the gas-phase reaction RuO4 + Si(NH2)3 → RuO3 + Si(O)(NH2)3 (second reactant: a molecular model of a K centre, which is a threefold Si with an unpaired electron; surface modeled: silicon nitride) was studied in ωB97X-D3(BJ) (remark: the pair has a much lower bound form, so the molecule may stay on the site instead), where its ΔS of reaction at 1 bar and 298 K equals 21.0 J/(mol K) and its zero-point energy correction to the reaction enthalpy equals -2.7 kJ mol⁻¹.
the gas-phase abstraction Si(CH3)3(N(CH3)2) + CH3 → Si(CH3)3(N(CH2)(CH3)) + CH4 was studied in ωB97X-D3(BJ), where its ΔS of reaction at 1 bar and 298 K equals 1.1 J/(mol K) and its zero-point energy correction to the reaction enthalpy equals 3.8 kJ mol⁻¹.
the gas-phase reaction HfCl4 + Si(OH)2(OSiH3)2 → Hf(OSi(OH)(OSiH3)2)Cl3 + HCl (second reactant: a molecular model of a geminal silanol; surface modeled: silica) was studied in ωB97X-D3(BJ) (remark: the new group bends back onto the metal, which a surface may not allow), where its ΔS of reaction at 1 bar and 298 K equals -41.2 J/(mol K) and its zero-point energy correction to the reaction enthalpy equals -7.8 kJ mol⁻¹.
Within ωB97X-D3(BJ) (ωB97X-V for some structures), the gas-phase reaction MoOF4 + Si(NH2)4 → Mo(NHSi(NH2)3)(OH)F4 (second reactant: a molecular model of an amino group; surface modeled: silicon nitride) (remark: a species has a lower, rearranged form) is found to have a ΔS of reaction at 1 bar and 298 K of -163.8 J/(mol K) and a zero-point energy correction to the reaction enthalpy of 1.7 kJ mol⁻¹.
Within ωB97X-D3(BJ), the gas-phase reaction Hf(N(CH3)2)3Cp + Si(OH)(NH2)3 → Hf(OSi(NH2)3)(N(CH3)2)3 + CpH (second reactant: a molecular model of a silanol on nitride; surface modeled: silicon nitride) (remark: the new group bends back onto the metal, which a surface may not allow) is found to have a ΔS of reaction at 1 bar and 298 K of -9.9 J/(mol K) and a zero-point energy correction to the reaction enthalpy of -1.7 kJ mol⁻¹.
Within ωB97X-D3(BJ), TiI4 + SiF2 → Ti(SiF2I)I3 (insertion, gas phase) (remark: the bond is only partly broken in the product) is found to have a ΔS of reaction at 1 bar and 298 K of -150.6 J/(mol K) and a zero-point energy correction to the reaction enthalpy of 6.3 kJ mol⁻¹.
Within ωB97X-D3(BJ), the gas-phase ligand-exchange reaction GaF3 + Al(CH3)3 → Ga(CH3)F2 + Al(CH3)2F is found to have a ΔS of reaction at 1 bar and 298 K of 20.3 J/(mol K) and a zero-point energy correction to the reaction enthalpy of 3.4 kJ mol⁻¹.
Within ωB97X-D3(BJ), the gas-phase oxidative addition Ru(C2H5)Cp(CO) + CH3CH2I → Ru(C2H5)2CpI(CO) is found to have a ΔS of reaction at 1 bar and 298 K of -197.6 J/(mol K) and a zero-point energy correction to the reaction enthalpy of 12.6 kJ mol⁻¹.
Within ωB97X-D3(BJ), the gas-phase abstraction Ni(dmap)2 + OH → Ni(CH3N(CH3)CH2CH(CH2)O)(dmap) + H2O (dmap: 1-dimethylamino-2-propoxide) is found to have a ΔS of reaction at 1 bar and 298 K of 23.8 J/(mol K) and a zero-point energy correction to the reaction enthalpy of -6.3 kJ mol⁻¹.
Within ωB97X-D3(BJ), the formation of SiH2(CH2CH3)(N(CH3)2) and AlH(C2H5)2 from SiH3N(CH3)2 and Al(C2H5)3 by gas-phase ligand exchange is found to have a ΔS of reaction at 1 bar and 298 K of 3.2 J/(mol K) and a zero-point energy correction to the reaction enthalpy of 0.3 kJ mol⁻¹.
Within ωB97X-D3(BJ), the gas-phase formation of Mo(SiCl3)Cl3 and HCl from MoCl4 and SiHCl3 by silylation is found to have a ΔS of reaction at 1 bar and 298 K of -17.0 J/(mol K) and a zero-point energy correction to the reaction enthalpy of -5.9 kJ mol⁻¹.
the gas-phase reaction in which the acetylacetonate complex Ir(acac)(CO)2 oxidatively adds SiH4 to afford IrH(SiH3)(acac)(CO)2 (acac: acetylacetonate) was studied in ωB97X-D3(BJ), where its ΔS of reaction at 1 bar and 298 K equals -126.5 J/(mol K) and its zero-point energy correction to the reaction enthalpy equals 5.8 kJ mol⁻¹.
Within ωB97X-D3(BJ) (ωB97X-V for some structures), the gas-phase oxidative addition Ru(cymene) + H2O → RuH(cymene)(OH) (cymene: p-cymene) is found to have a ΔS of reaction at 1 bar and 298 K of -170.6 J/(mol K) and a zero-point energy correction to the reaction enthalpy of 8.7 kJ mol⁻¹.
the gas-phase ligand-exchange reaction IrF6 + AlH3 → IrHF5 + AlH2F was studied in ωB97X-D3(BJ), where its ΔS of reaction at 1 bar and 298 K equals 46.0 J/(mol K) and its zero-point energy correction to the reaction enthalpy equals 4.2 kJ mol⁻¹.
the gas-phase reaction HfI4 + cyclo[NHSiH2NHSiH2] → Hf(cyclo[NSiH2NHSiH2])I3 + HI (second reactant: a molecular model of a silazane ring of two Si; surface modeled: silicon nitride) was studied in ωB97X-D3(BJ) (remark: a structure keeps a stray imaginary mode), where its ΔS of reaction at 1 bar and 298 K equals 5.9 J/(mol K) and its zero-point energy correction to the reaction enthalpy equals -12.1 kJ mol⁻¹.
the gas-phase formation of AlH(SiHCl2)(CH3) and CH4 from AlH(CH3)2 and SiH2Cl2 by silylation was studied in ωB97X-D3(BJ), where its ΔS of reaction at 1 bar and 298 K equals -5.9 J/(mol K) and its zero-point energy correction to the reaction enthalpy equals 5.0 kJ mol⁻¹.
Within ωB97X-D3(BJ), the gas-phase protolysis Cu(Me-amd) + HCl → CuCl + HMe-amd (HMe-amd: N,N'-dimethylacetamidine, Me-amd: N,N'-dimethylacetamidinate) is found to have a ΔS of reaction at 1 bar and 298 K of 14.5 J/(mol K) and a zero-point energy correction to the reaction enthalpy of 15.1 kJ mol⁻¹.
the gas-phase oxidative addition W(CO)5 + N2H4 → W(NH2)2(CO)5 was studied in ωB97X-D3(BJ) (remark: a species has a lower, rearranged form), where its ΔS of reaction at 1 bar and 298 K equals -158.1 J/(mol K) and its zero-point energy correction to the reaction enthalpy equals -6.1 kJ mol⁻¹.
Within ωB97X-D3(BJ), the gas-phase oxidative addition Rh(C2H4)(acac) + Si2H6 → Rh(C2H4)(SiH3)2(acac) (acac: acetylacetonate) (remark: the bond is only partly broken in the product) is found to have a ΔS of reaction at 1 bar and 298 K of -175.3 J/(mol K) and a zero-point energy correction to the reaction enthalpy of 10.8 kJ mol⁻¹.
Within ωB97X-D3(BJ), the gas-phase reaction MoO2Br2 + C6H5OH → MoO(OC6H5)(OH)Br2 (second reactant: a molecular model of a phenolic hydroxyl; surface modeled: an oxidised carbon mask, or a resist) is found to have a ΔS of reaction at 1 bar and 298 K of -173.6 J/(mol K) and a zero-point energy correction to the reaction enthalpy of 1.8 kJ mol⁻¹.
Within ωB97X-D3(BJ), the gas-phase oxidative addition WCp2 + HCl → WHCp2Cl is found to have a ΔS of reaction at 1 bar and 298 K of -170.6 J/(mol K) and a zero-point energy correction to the reaction enthalpy of 18.0 kJ mol⁻¹.
the vapor-phase conversion of NbBr5 and SiCl3 into NbBr4 and SiBrCl3 by an abstraction mechanism was studied in ωB97X-D3(BJ), where its ΔS of reaction at 1 bar and 298 K equals 5.7 J/(mol K) and its zero-point energy correction to the reaction enthalpy equals 1.8 kJ mol⁻¹.
the gas-phase addition Nb((CH3)3CN)(N(CH3)2)3 + NH3 → Nb((CH3)3CNH)(N(CH3)2)3(NH2) was studied in ωB97X-D3(BJ), where its ΔS of reaction at 1 bar and 298 K equals -159.2 J/(mol K) and its zero-point energy correction to the reaction enthalpy equals 10.6 kJ mol⁻¹.
Within ωB97X-D3(BJ), the oxidative addition reaction CuCl + CH3OH → CuH(CH3O)Cl in the gas phase (remark: a species has a lower, rearranged form; a species is a high-lying triplet, not what would really form) is found to have a ΔS of reaction at 1 bar and 298 K of -104.5 J/(mol K) and a zero-point energy correction to the reaction enthalpy of -16.7 kJ mol⁻¹.
the gas-phase reaction Hf(CH3O)(MeCp)2(CH3) + cyclo[OSiH2OSiH2] → Hf(OSiH2OSiH2OCH3)(MeCp)2(CH3) (second reactant: a molecular model of a siloxane ring of two Si; surface modeled: silica) was studied in ωB97X-D3(BJ), where its ΔS of reaction at 1 bar and 298 K equals -164.0 J/(mol K) and its zero-point energy correction to the reaction enthalpy equals 6.3 kJ mol⁻¹.
Within ωB97X-D3(BJ), the gas-phase oxidative addition Rh(CH2CHCH2)(CO) + SiH2Cl2 → RhH(CH2CHCH2)(SiHCl2)(CO) (remark: the bond is only partly broken in the product) is found to have a ΔS of reaction at 1 bar and 298 K of -178.0 J/(mol K) and a zero-point energy correction to the reaction enthalpy of 4.6 kJ mol⁻¹.
Within ωB97X-D3(BJ), the gas-phase reaction Al(CH3CH(CH3)O)(CH3)2 + cyclo[CH2SiH2CH2SiH2] → Al(CH2SiH2CH2SiH2CH3)(CH3CH(CH3)O)(CH3) (second reactant: a molecular model of a carbosilane ring of two Si; surface modeled: a low-k organosilicate) (remark: the new group bends back onto the metal, which a surface may not allow) is found to have a ΔS of reaction at 1 bar and 298 K of -195.0 J/(mol K) and a zero-point energy correction to the reaction enthalpy of 10.3 kJ mol⁻¹.
the gas-phase reaction Si(CH3)3(OCH3) + HOSiH2OSiH2OH → Si(CH3)3(OSiH2OSiH2OH) + CH3OH (second reactant: a molecular model of a pair of neighbouring silanols; surface modeled: silica) was studied in ωB97X-D3(BJ), where its ΔS of reaction at 1 bar and 298 K equals -24.1 J/(mol K) and its zero-point energy correction to the reaction enthalpy equals 1.8 kJ mol⁻¹.
Within ωB97X-D3(BJ) (ωB97X-V for some structures), the gas-phase reaction MoOF4 + SiH(NH2)3 → MoH(OSi(NH2)3)F4 (second reactant: a molecular model of a hydride on nitride; surface modeled: silicon nitride) (remark: the new group bends back onto the metal, which a surface may not allow) is found to have a ΔS of reaction at 1 bar and 298 K of -190.5 J/(mol K) and a zero-point energy correction to the reaction enthalpy of 11.7 kJ mol⁻¹.
the gas-phase conversion of TiF4 to TiClF3 via protonolysis by HCl with release of HF was studied in ωB97X-D3(BJ), where its ΔS of reaction at 1 bar and 298 K equals 9.4 J/(mol K) and its zero-point energy correction to the reaction enthalpy equals 4.3 kJ mol⁻¹.
Within ωB97X-D3(BJ), the gas-phase oxidative addition Ir(acac)(CO) + N2H4 → Ir(acac)(NH2)2(CO) (acac: acetylacetonate) is found to have a ΔS of reaction at 1 bar and 298 K of -171.7 J/(mol K) and a zero-point energy correction to the reaction enthalpy of 0.8 kJ mol⁻¹.
the gas-phase abstraction Ir(EtCp)(cod) + OH → Ir(cyclo[CH2CH2CHCHCH2CHCHCH])(EtCp) + H2O (cod: 1,5-cyclooctadiene) was studied in ωB97X-D3(BJ), where its ΔS of reaction at 1 bar and 298 K equals 15.2 J/(mol K) and its zero-point energy correction to the reaction enthalpy equals -4.6 kJ mol⁻¹.